First-principles data

Task: estimate the DFT (r2SCAN) result for GaCoFeGe [F-43m].
Answer: net spin moment 0.00 μB/atom

Q: What does DFT (r2SCAN) give for PdLaGeSi [Cmcm]?
A: The small-sphere absorption in water over the 400–700 nm range is 17 μm²/μm³ and the small-sphere absorption in water over the 700–1350 nm range is 6.7 μm²/μm³.

Task: estimate the DFT (r2SCAN) result for ZrNb3Sn2C2 [P3m1].
Answer: wavelength of the reflectance dip 530 nm and reflectance at the dip 44 %

Q: What does r2SCAN+U give for NpK3Br6 [P21/c]?
A: The shortest Np–Br distance is 2.90 Å and the shortest K–Br distance is 3.21 Å.

Q: What does DFT (r2SCAN) give for Rh2NdGe2 [I4/mmm]?
A: The 5d-projected local density of states at the Fermi level per eV per neodymium atom is 0.82, the 4d-projected local density of states at the Fermi level per eV per rhodium atom is 0.55, the 4s-projected local density of states at the Fermi level per eV per germanium atom is 0.027 and the 4p-projected local density of states at the Fermi level per eV per germanium atom is 0.28.

Q: What does r2SCAN+rVV10 give for InCaRbCl4 [I4mm]?
A: The occupied Cl 3p band centre relative to the VBM is -1.82 eV.

Task: estimate the DFT (r2SCAN) result for HgCdF5 [C2/c].
Answer: number of electrons in occupied 5d states per Hg atom 9.5, occupied Hg 5d band centre relative to the VBM -4.86 eV, number of electrons in occupied 4d states per Cd atom 9.9, occupied Cd 4d band centre relative to the VBM -5.62 eV, number of electrons in occupied 2p states per F atom 5.7 and occupied F 2p band centre relative to the VBM -2.47 eV

Task: estimate the r2SCAN shifted to the HSE06 gap result for ScCuS2 [Pnma].
Answer: calculated absorption edge offset above Eg 0.36 eV, direct optical absorption onset E_onset at 10 μm⁻¹ 2.75 eV, direct optical absorption coefficient α at λ = 589 nm 0.00 per μm and ideal PCE at 0.5 μm absorber thickness (direct transitions only) 9.9 %

Task: estimate the DFT (r2SCAN) result for Zn3CrZr4 [P4/mmm].
Answer: volume per atom 18.3 Å^3/atom

Task: estimate the r2SCAN+U result for MgCuCaF6 [C2/c].
Answer: net spin moment 0.11 μB/atom

Q: What does r2SCAN+rVV10 give for C2H6N4S [C2/c]?
A: The E_form is -0.22 eV/atom.

Task: estimate the DFT (r2SCAN) result for Tm3Cu4Si4 [Immm] (remark: metallic, and in good metals electrons carry most of the heat).
Answer: bulk-to-shear modulus ratio 1.37, vl 5.39 km/s, S-wave velocity VS 3.28 km/s, mean sound speed 3.62 km/s, Debye temperature 427 K and minimum lattice thermal conductivity κ_min 1.0 W/m-K